[r2SCAN meta-GGA] cubic AlWRu2 [Fm-3m]: enthalpy of formation = -0.36 eV/atom